Computed values

tetragonal Tl2HgSiTe4 (#121) | HSE06 | theoretical least direct gap: 1.03 eV | theoretical band gap with spin-orbit coupling: 0.77 eV
monoclinic SmTiO3Cl (#12) | HSE06 (remark: 4f levels left out) | theoretical least direct gap: 5.00 eV